Relaxed structures from a DFT study of these cases:
- a 2-atom Fe cluster on bare C54-TiSi2(001)
- a single Fe adatom on bare C54-TiSi2(001)
- a 3-atom Fe cluster on bare C54-TiSi2(001)

They can include metastable forms and reference structures, such as a clean host or a free molecule. Learned potentials proposed many of the starting structures, and made any amorphous part.

A slab (FeSi64Ti32), relaxed in r2SCAN+rVV10 with the first 48 atoms held:
97
Lattice="12.5473 0 0 -1.763 12.492 0 0 0 25" pbc="T T F"
Si 4.962 0.254 2
Ti 2.242 0.781 2
Si 12.07 1.307 2
Si 9.447 1.816 2
Ti 6.727 2.342 2
Si 4.008 2.869 2
Si 1.384 3.377 2
Ti 11.212 3.904 2
Si 8.493 4.43 2
Si 5.869 4.938 2
Ti 3.15 5.465 2
Si 0.43 5.992 2
Si 10.354 6.5 2
Ti 7.634 7.027 2
Si 4.915 7.553 2
Si 2.292 8.062 2
Ti -0.428 8.588 2
Si 9.4 9.115 2
Si 6.776 9.623 2
Ti 4.057 10.15 2
Si 1.338 10.676 2
Si -1.286 11.184 2
Ti 8.542 11.711 2
Si 5.822 12.238 2
Ti 0 0 4.127
Si 9.828 0.527 4.127
Si 7.204 1.035 4.127
Ti 4.485 1.562 4.127
Si 1.765 2.088 4.127
Si 11.689 2.596 4.127
Ti 8.97 3.123 4.127
Si 6.25 3.65 4.127
Si 3.627 4.158 4.127
Ti 0.907 4.684 4.127
Si 10.735 5.211 4.127
Si 8.111 5.719 4.127
Ti 5.392 6.246 4.127
Si 2.673 6.773 4.127
Si 0.049 7.281 4.127
Ti 9.877 7.807 4.127
Si 7.158 8.334 4.127
Si 4.534 8.842 4.127
Ti 1.814 9.369 4.127
Si -0.905 9.896 4.127
Si 9.019 10.404 4.127
Ti 6.299 10.93 4.127
Si 3.58 11.457 4.127
Si 0.956 11.965 4.127
Ti 6.253 0.011 6.223
Ti 10.764 1.581 6.234
Ti 7.205 4.647 6.232
Si 2.728 10.443 6.239
Si 3.524 0.565 6.25
Si 0.903 1.098 6.267
Si 8.007 2.116 6.275
Si 5.439 2.555 6.274
Ti 2.695 3.117 6.257
Si -0.034 3.716 6.289
Si 9.933 4.114 6.251
Si 4.508 5.127 6.261
Si 1.891 5.678 6.266
Ti 11.661 6.252 6.25
Si 8.898 6.734 6.255
Ti 3.638 7.79 6.325
Si 0.883 8.315 6.324
Si 10.812 8.813 6.325
Si 5.362 9.947 6.346
Ti -0.012 10.966 6.335
Si 9.804 11.524 6.329
Si 7.188 12.006 6.26
Si 6.357 7.214 6.37
Ti 8.087 9.347 6.436
Si 9.417 7.822 8.332
Ti 2.094 11.723 8.34
Ti 8.369 0.829 8.413
Si 5.689 1.165 8.401
Si 3.13 1.774 8.389
Ti 0.409 2.475 8.378
Si 10.199 2.758 8.426
Si 7.708 3.458 8.431
Ti 4.998 3.773 8.427
Si 2.309 4.464 8.384
Si -0.164 5.13 8.446
Ti 9.569 5.344 8.364
Si 4.306 6.218 8.397
Ti 1.718 7.062 8.416
Fe -0.824 7.501 8.399
Ti 5.601 8.523 8.427
Si 3.067 9.388 8.393
Ti 10.403 10.208 8.437
Si 7.798 11.121 8.444
Si -0.586 12.475 8.396
Si 11.188 0.466 8.514
Si 6.87 5.816 8.509
Si 0.551 9.45 8.488
Si 4.823 11.31 8.482
Si 7.922 9.134 9.495

A slab (FeSi64Ti32, net moment 0.7 μB), relaxed in r2SCAN+rVV10 with the first 48 atoms held:
97
Lattice="12.5473 0 0 -1.763 12.492 0 0 0 25" pbc="T T F"
Si 4.962 0.254 2
Ti 2.242 0.781 2
Si 12.07 1.307 2
Si 9.447 1.816 2
Ti 6.727 2.342 2
Si 4.008 2.869 2
Si 1.384 3.377 2
Ti 11.212 3.904 2
Si 8.493 4.43 2
Si 5.869 4.938 2
Ti 3.15 5.465 2
Si 0.43 5.992 2
Si 10.354 6.5 2
Ti 7.634 7.027 2
Si 4.915 7.553 2
Si 2.292 8.062 2
Ti -0.428 8.588 2
Si 9.4 9.115 2
Si 6.776 9.623 2
Ti 4.057 10.15 2
Si 1.338 10.676 2
Si -1.286 11.184 2
Ti 8.542 11.711 2
Si 5.822 12.238 2
Ti 0 0 4.127
Si 9.828 0.527 4.127
Si 7.204 1.035 4.127
Ti 4.485 1.562 4.127
Si 1.765 2.088 4.127
Si 11.689 2.596 4.127
Ti 8.97 3.123 4.127
Si 6.25 3.65 4.127
Si 3.627 4.158 4.127
Ti 0.907 4.684 4.127
Si 10.735 5.211 4.127
Si 8.111 5.719 4.127
Ti 5.392 6.246 4.127
Si 2.673 6.773 4.127
Si 0.049 7.281 4.127
Ti 9.877 7.807 4.127
Si 7.158 8.334 4.127
Si 4.534 8.842 4.127
Ti 1.814 9.369 4.127
Si -0.905 9.896 4.127
Si 9.019 10.404 4.127
Ti 6.299 10.93 4.127
Si 3.58 11.457 4.127
Si 0.956 11.965 4.127
Si 3.665 0.474 6.239
Si 8.055 2.075 6.238
Ti 11.645 6.253 6.228
Ti 3.591 7.83 6.234
Si 7.241 11.945 6.241
Ti 4.539 12.486 6.233
Ti 10.792 1.551 6.339
Si -0.025 3.712 6.333
Si 9.864 4.183 6.251
Ti 7.137 4.709 6.34
Si 1.842 5.745 6.258
Si 8.913 6.79 6.263
Si 6.296 7.343 6.272
Si 0.846 8.388 6.283
Si 10.812 8.802 6.268
Ti 8.097 9.367 6.27
Si 5.36 9.942 6.276
Si 2.781 10.36 6.262
Ti 0.033 10.91 6.265
Si 9.905 11.422 6.293
Si 0.924 0.948 6.365
Si 5.431 2.54 6.353
Ti 2.696 3.126 6.421
Si 4.423 5.264 6.356
Ti 8.707 0.811 8.336
Si 2.707 1.145 8.3
Si 11.45 0.031 8.446
Ti 0.377 2.312 8.435
Si 10.25 3.066 8.35
Si 7.708 3.159 8.363
Ti 5.123 3.964 8.429
Si 1.78 4.66 8.426
Ti 9.274 5.45 8.384
Si 6.539 6.253 8.419
Ti 1.259 7.101 8.39
Si 11.134 7.461 8.384
Si 8.481 7.955 8.383
Ti 5.79 8.719 8.402
Si 3.039 9.04 8.399
Si 0.486 9.662 8.439
Ti 10.233 9.968 8.426
Si 7.643 10.787 8.357
Si 5.16 11.383 8.434
Ti 2.457 11.627 8.4
Si 5.929 1.194 8.497
Si -0.624 5.11 8.507
Si 3.947 6.657 8.483
Fe -0.553 11.876 8.502
Si 2.911 3.07 9.546

A slab (FeSi64Ti32, net moment 0.7 μB), relaxed in RPBE with the first 48 atoms held:
97
Lattice="12.5473 0 0 -1.763 12.492 0 0 0 25" pbc="T T F"
Si 4.962 0.254 2
Ti 2.242 0.781 2
Si 12.07 1.307 2
Si 9.447 1.816 2
Ti 6.727 2.342 2
Si 4.008 2.869 2
Si 1.384 3.377 2
Ti 11.212 3.904 2
Si 8.493 4.43 2
Si 5.869 4.938 2
Ti 3.15 5.465 2
Si 0.43 5.992 2
Si 10.354 6.5 2
Ti 7.634 7.027 2
Si 4.915 7.553 2
Si 2.292 8.062 2
Ti -0.428 8.588 2
Si 9.4 9.115 2
Si 6.776 9.623 2
Ti 4.057 10.15 2
Si 1.338 10.676 2
Si -1.286 11.184 2
Ti 8.542 11.711 2
Si 5.822 12.238 2
Ti 0 0 4.127
Si 9.828 0.527 4.127
Si 7.204 1.035 4.127
Ti 4.485 1.562 4.127
Si 1.765 2.088 4.127
Si 11.689 2.596 4.127
Ti 8.97 3.123 4.127
Si 6.25 3.65 4.127
Si 3.627 4.158 4.127
Ti 0.907 4.684 4.127
Si 10.735 5.211 4.127
Si 8.111 5.719 4.127
Ti 5.392 6.246 4.127
Si 2.673 6.773 4.127
Si 0.049 7.281 4.127
Ti 9.877 7.807 4.127
Si 7.158 8.334 4.127
Si 4.534 8.842 4.127
Ti 1.814 9.369 4.127
Si -0.905 9.896 4.127
Si 9.019 10.404 4.127
Ti 6.299 10.93 4.127
Si 3.58 11.457 4.127
Si 0.956 11.965 4.127
Ti 6.254 0.013 6.262
Si 3.514 0.571 6.299
Si 0.906 1.089 6.311
Ti 10.762 1.575 6.271
Si 8.006 2.116 6.312
Si 5.428 2.57 6.315
Ti 2.693 3.122 6.287
Si -0.029 3.717 6.33
Si 9.93 4.111 6.284
Ti 7.194 4.654 6.269
Si 4.494 5.146 6.298
Si 1.899 5.68 6.31
Ti 11.653 6.256 6.27
Si 8.888 6.729 6.284
Si 2.731 10.441 6.286
Si 7.207 11.994 6.292
Si 6.353 7.227 6.406
Ti 3.627 7.801 6.357
Si 0.887 8.316 6.38
Si 10.806 8.836 6.355
Si 5.363 9.946 6.369
Ti -0.002 10.969 6.36
Si 9.809 11.515 6.369
Ti 8.081 9.342 6.465
Fe -0.791 7.545 8.338
Ti 9.597 5.339 8.438
Si 4.322 6.272 8.449
Si 9.443 7.815 8.375
Ti 2.115 11.739 8.429
Ti 8.386 0.822 8.481
Si 5.718 1.2 8.459
Si 3.113 1.824 8.484
Ti 0.387 2.472 8.454
Si 10.199 2.746 8.498
Si 7.696 3.45 8.489
Ti 4.998 3.806 8.507
Si 2.298 4.434 8.459
Si -0.19 5.172 8.516
Ti 1.725 7.057 8.522
Ti 5.667 8.565 8.519
Si 3.076 9.368 8.468
Ti 10.388 10.21 8.53
Si 7.63 11.003 8.51
Si 4.852 11.291 8.528
Si -0.589 12.444 8.47
Si 11.143 0.406 8.56
Si 6.921 5.879 8.57
Si 0.535 9.493 8.606
Si 7.998 9.085 9.688

A slab (Fe2Si64Ti32, net moment 2.6 μB), relaxed in r2SCAN+rVV10 with the first 48 atoms held:
98
Lattice="12.5473 0 0 -1.763 12.492 0 0 0 25" pbc="T T F"
Si 4.962 0.254 2
Ti 2.242 0.781 2
Si 12.07 1.307 2
Si 9.447 1.816 2
Ti 6.727 2.342 2
Si 4.008 2.869 2
Si 1.384 3.377 2
Ti 11.212 3.904 2
Si 8.493 4.43 2
Si 5.869 4.938 2
Ti 3.15 5.465 2
Si 0.43 5.992 2
Si 10.354 6.5 2
Ti 7.634 7.027 2
Si 4.915 7.553 2
Si 2.292 8.062 2
Ti -0.428 8.588 2
Si 9.4 9.115 2
Si 6.776 9.623 2
Ti 4.057 10.15 2
Si 1.338 10.676 2
Si -1.286 11.184 2
Ti 8.542 11.711 2
Si 5.822 12.238 2
Ti 0 0 4.127
Si 9.828 0.527 4.127
Si 7.204 1.035 4.127
Ti 4.485 1.562 4.127
Si 1.765 2.088 4.127
Si 11.689 2.596 4.127
Ti 8.97 3.123 4.127
Si 6.25 3.65 4.127
Si 3.627 4.158 4.127
Ti 0.907 4.684 4.127
Si 10.735 5.211 4.127
Si 8.111 5.719 4.127
Ti 5.392 6.246 4.127
Si 2.673 6.773 4.127
Si 0.049 7.281 4.127
Ti 9.877 7.807 4.127
Si 7.158 8.334 4.127
Si 4.534 8.842 4.127
Ti 1.814 9.369 4.127
Si -0.905 9.896 4.127
Si 9.019 10.404 4.127
Ti 6.299 10.93 4.127
Si 3.58 11.457 4.127
Si 0.956 11.965 4.127
Si 8.046 2.062 6.243
Si 1.775 5.832 6.201
Si 10.805 8.827 6.247
Ti 0.036 10.92 6.217
Si 7.222 11.973 6.249
Ti 4.512 12.489 6.229
Si 3.545 0.535 6.292
Si 0.975 0.982 6.279
Ti 10.784 1.534 6.292
Si 5.401 2.566 6.313
Si -0.065 3.603 6.264
Si 9.923 4.137 6.31
Ti 7.17 4.693 6.338
Si 4.504 5.195 6.255
Si 8.955 6.776 6.273
Si 6.309 7.317 6.279
Ti 3.593 7.806 6.326
Si 0.863 8.38 6.311
Ti 8.083 9.383 6.273
Si 5.339 9.928 6.269
Si 2.77 10.385 6.269
Si 9.858 11.448 6.251
Ti 2.676 3.144 6.385
Ti -0.869 6.206 6.399
Fe 3.061 5.394 7.986
Si 0.795 4.676 8.243
Si 7.777 3.187 8.349
Si 7.623 10.823 8.34
Si 11.234 0.094 8.365
Ti 8.537 0.771 8.396
Si 5.878 1.219 8.435
Ti 0.383 2.156 8.422
Si 10.318 2.964 8.423
Ti 5.085 3.994 8.423
Ti 9.311 5.438 8.427
Si 6.648 6.248 8.43
Si 11.179 7.78 8.416
Si 8.574 7.973 8.36
Ti 5.972 8.743 8.414
Si 3.231 9.208 8.448
Si 0.387 9.758 8.448
Ti 10.258 10.127 8.368
Si 4.963 11.245 8.384
Ti 2.271 11.661 8.409
Si -0.424 12.112 8.422
Si 3.334 1.626 8.519
Ti 1.383 7.189 8.484
Si 4.181 7.043 8.92
Fe 2.546 3.569 9.292
Si 11.673 5.786 9.42

A slab (Fe2Si64Ti32, net moment 2.7 μB), relaxed in RPBE with the first 48 atoms held:
98
Lattice="12.5473 0 0 -1.763 12.492 0 0 0 25" pbc="T T F"
Si 4.962 0.254 2
Ti 2.242 0.781 2
Si 12.07 1.307 2
Si 9.447 1.816 2
Ti 6.727 2.342 2
Si 4.008 2.869 2
Si 1.384 3.377 2
Ti 11.212 3.904 2
Si 8.493 4.43 2
Si 5.869 4.938 2
Ti 3.15 5.465 2
Si 0.43 5.992 2
Si 10.354 6.5 2
Ti 7.634 7.027 2
Si 4.915 7.553 2
Si 2.292 8.062 2
Ti -0.428 8.588 2
Si 9.4 9.115 2
Si 6.776 9.623 2
Ti 4.057 10.15 2
Si 1.338 10.676 2
Si -1.286 11.184 2
Ti 8.542 11.711 2
Si 5.822 12.238 2
Ti 0 0 4.127
Si 9.828 0.527 4.127
Si 7.204 1.035 4.127
Ti 4.485 1.562 4.127
Si 1.765 2.088 4.127
Si 11.689 2.596 4.127
Ti 8.97 3.123 4.127
Si 6.25 3.65 4.127
Si 3.627 4.158 4.127
Ti 0.907 4.684 4.127
Si 10.735 5.211 4.127
Si 8.111 5.719 4.127
Ti 5.392 6.246 4.127
Si 2.673 6.773 4.127
Si 0.049 7.281 4.127
Ti 9.877 7.807 4.127
Si 7.158 8.334 4.127
Si 4.534 8.842 4.127
Ti 1.814 9.369 4.127
Si -0.905 9.896 4.127
Si 9.019 10.404 4.127
Ti 6.299 10.93 4.127
Si 3.58 11.457 4.127
Si 0.956 11.965 4.127
Si 1.775 5.829 6.227
Ti 6.273 -0.001 6.268
Si 3.549 0.546 6.333
Si 0.973 0.986 6.316
Ti 10.781 1.534 6.305
Si 8.043 2.072 6.289
Si -0.076 3.599 6.295
Si 4.506 5.2 6.302
Si 8.949 6.783 6.318
Si 6.313 7.308 6.324
Si 0.864 8.378 6.346
Si 10.806 8.831 6.292
Ti 8.086 9.38 6.292
Si 5.349 9.917 6.305
Si 2.77 10.379 6.302
Ti 0.036 10.919 6.255
Si 9.854 11.457 6.299
Si 7.227 11.967 6.295
Si 5.402 2.575 6.35
Ti 2.674 3.147 6.424
Si 9.921 4.133 6.357
Ti 7.177 4.693 6.356
Ti -0.876 6.205 6.444
Ti 3.598 7.804 6.365
Fe 3.031 5.377 8.044
Si 0.748 4.679 8.301
Si 11.194 0.149 8.442
Si 7.758 3.215 8.428
Si 8.549 8.008 8.441
Si 7.642 10.784 8.416
Si 4.984 11.234 8.438
Ti 8.53 0.771 8.479
Si 5.857 1.257 8.486
Ti 0.401 2.154 8.511
Si 10.34 2.928 8.496
Ti 5.062 3.991 8.507
Ti 9.304 5.435 8.505
Si 6.641 6.199 8.497
Si 11.135 7.76 8.496
Ti 5.953 8.731 8.5
Si 3.185 9.199 8.513
Si 0.425 9.75 8.509
Ti 10.282 10.152 8.451
Ti 2.302 11.675 8.472
Si -0.392 12.122 8.482
Si 3.274 1.61 8.608
Ti 1.365 7.179 8.562
Si 4.167 7.016 9.011
Fe 2.505 3.559 9.372
Si 11.667 5.787 9.581

A slab (Fe3Si64Ti32, net moment 4.5 μB), relaxed in r2SCAN+rVV10 with the first 48 atoms held:
99
Lattice="12.5473 0 0 -1.763 12.492 0 0 0 25" pbc="T T F"
Si 4.962 0.254 2
Ti 2.242 0.781 2
Si 12.07 1.307 2
Si 9.447 1.816 2
Ti 6.727 2.342 2
Si 4.008 2.869 2
Si 1.384 3.377 2
Ti 11.212 3.904 2
Si 8.493 4.43 2
Si 5.869 4.938 2
Ti 3.15 5.465 2
Si 0.43 5.992 2
Si 10.354 6.5 2
Ti 7.634 7.027 2
Si 4.915 7.553 2
Si 2.292 8.062 2
Ti -0.428 8.588 2
Si 9.4 9.115 2
Si 6.776 9.623 2
Ti 4.057 10.15 2
Si 1.338 10.676 2
Si -1.286 11.184 2
Ti 8.542 11.711 2
Si 5.822 12.238 2
Ti 0 0 4.127
Si 9.828 0.527 4.127
Si 7.204 1.035 4.127
Ti 4.485 1.562 4.127
Si 1.765 2.088 4.127
Si 11.689 2.596 4.127
Ti 8.97 3.123 4.127
Si 6.25 3.65 4.127
Si 3.627 4.158 4.127
Ti 0.907 4.684 4.127
Si 10.735 5.211 4.127
Si 8.111 5.719 4.127
Ti 5.392 6.246 4.127
Si 2.673 6.773 4.127
Si 0.049 7.281 4.127
Ti 9.877 7.807 4.127
Si 7.158 8.334 4.127
Si 4.534 8.842 4.127
Ti 1.814 9.369 4.127
Si -0.905 9.896 4.127
Si 9.019 10.404 4.127
Ti 6.299 10.93 4.127
Si 3.58 11.457 4.127
Si 0.956 11.965 4.127
Si 0.946 0.952 6.247
Si 7.993 2.06 6.224
Si 5.48 2.521 6.192
Si 0.071 3.576 6.229
Si 9.864 4.226 6.205
Si 4.493 5.17 6.21
Si 10.819 8.848 6.245
Ti 0.033 10.931 6.213
Si 3.556 0.549 6.272
Ti 2.678 3.155 6.312
Si 1.81 5.813 6.259
Si 8.928 6.814 6.284
Si 6.367 7.249 6.306
Si 0.874 8.394 6.305
Ti 8.088 9.383 6.305
Si 5.373 9.852 6.276
Si 2.739 10.405 6.273
Si 9.847 11.499 6.252
Si 7.201 11.982 6.256
Ti 4.519 12.481 6.31
Ti 10.735 1.621 6.373
Ti 7.206 4.66 6.409
Ti -0.854 6.179 6.45
Ti 3.616 7.766 6.388
Fe 4.945 3.719 7.958
Fe 3.172 5.343 8.115
Si 8.886 3.095 8.25
Si 11.243 3.784 8.231
Fe 5.541 6.079 8.211
Ti 10.272 10.184 8.337
Si 11.314 0.168 8.375
Ti 8.291 0.683 8.393
Si 3.431 1.89 8.381
Ti 0.65 2.168 8.358
Si 1.03 4.655 8.437
Ti 9.431 5.555 8.419
Si 11.142 7.822 8.424
Si 8.67 8.068 8.428
Si 7.625 10.866 8.367
Si 5 11.025 8.374
Ti 2.297 11.808 8.378
Si 5.816 1.589 8.477
Ti 1.31 7.207 8.484
Ti 5.973 8.593 8.456
Si 3.138 9.34 8.454
Si 0.427 9.803 8.461
Si -0.434 12.06 8.465
Si 3.81 7.269 9.222
Ti 6.745 4.045 9.328
Si -0.763 5.899 9.484
Si 7.325 6.562 9.598

A slab (Fe3Si64Ti32, net moment 0.5 μB), relaxed in RPBE with the first 48 atoms held:
99
Lattice="12.5473 0 0 -1.763 12.492 0 0 0 25" pbc="T T F"
Si 4.962 0.254 2
Ti 2.242 0.781 2
Si 12.07 1.307 2
Si 9.447 1.816 2
Ti 6.727 2.342 2
Si 4.008 2.869 2
Si 1.384 3.377 2
Ti 11.212 3.904 2
Si 8.493 4.43 2
Si 5.869 4.938 2
Ti 3.15 5.465 2
Si 0.43 5.992 2
Si 10.354 6.5 2
Ti 7.634 7.027 2
Si 4.915 7.553 2
Si 2.292 8.062 2
Ti -0.428 8.588 2
Si 9.4 9.115 2
Si 6.776 9.623 2
Ti 4.057 10.15 2
Si 1.338 10.676 2
Si -1.286 11.184 2
Ti 8.542 11.711 2
Si 5.822 12.238 2
Ti 0 0 4.127
Si 9.828 0.527 4.127
Si 7.204 1.035 4.127
Ti 4.485 1.562 4.127
Si 1.765 2.088 4.127
Si 11.689 2.596 4.127
Ti 8.97 3.123 4.127
Si 6.25 3.65 4.127
Si 3.627 4.158 4.127
Ti 0.907 4.684 4.127
Si 10.735 5.211 4.127
Si 8.111 5.719 4.127
Ti 5.392 6.246 4.127
Si 2.673 6.773 4.127
Si 0.049 7.281 4.127
Ti 9.877 7.807 4.127
Si 7.158 8.334 4.127
Si 4.534 8.842 4.127
Ti 1.814 9.369 4.127
Si -0.905 9.896 4.127
Si 9.019 10.404 4.127
Ti 6.299 10.93 4.127
Si 3.58 11.457 4.127
Si 0.956 11.965 4.127
Si 5.471 2.519 6.22
Si 9.847 4.227 6.247
Ti 0.045 10.924 6.249
Si 3.553 0.551 6.312
Si 0.944 0.956 6.289
Si 8.004 2.058 6.268
Si 0.069 3.579 6.29
Si 4.535 5.235 6.263
Si 1.783 5.797 6.296
Si 8.929 6.822 6.325
Si 0.881 8.382 6.347
Si 10.825 8.846 6.291
Ti 8.09 9.375 6.317
Si 5.378 9.85 6.317
Si 2.752 10.398 6.304
Si 9.853 11.491 6.295
Si 7.218 11.957 6.304
Ti 4.521 12.486 6.339
Ti 10.737 1.605 6.375
Ti 2.685 3.167 6.364
Ti 7.186 4.651 6.446
Si 6.366 7.238 6.362
Ti 3.615 7.771 6.423
Ti -0.875 6.197 6.467
Fe 4.867 3.712 7.968
Fe 3.159 5.439 8.086
Si 11.165 3.733 8.306
Fe 5.566 6.096 8.267
Si 11.201 0.163 8.423
Si 8.718 3.126 8.359
Ti 10.307 10.201 8.43
Si 4.976 11.051 8.435
Ti 8.299 0.662 8.479
Si 3.367 1.869 8.454
Ti 0.552 2.107 8.47
Ti 9.381 5.565 8.501
Si 11.153 7.801 8.494
Si 8.652 8.119 8.502
Ti 5.982 8.616 8.546
Si 3.126 9.316 8.518
Si 0.461 9.803 8.538
Si 7.631 10.793 8.45
Ti 2.335 11.814 8.451
Si -0.366 12.083 8.51
Si 5.818 1.656 8.551
Si 1.159 4.523 8.607
Ti 1.32 7.163 8.551
Si 3.847 7.236 9.324
Ti 6.581 4.23 9.395
Si -0.742 5.838 9.537
Si 7.293 6.691 9.775
